Formula & Case & Theory & Shortest bond length between an Cl atom of the adsorbate and an Zn atom of the surface [Å] & Shortest bond length between an Zr atom of the adsorbate and an O atom of the surface [Å] & Largest Δd(Zr-Cl) on adsorption [Å] \\
\hline
ZrCl4 adsorbed on bare wurtzite ZnO(10-10) & coverage 0.75 per nm², intact & r2SCAN+rVV10 & 2.32 & 2.02 & 0.282 \\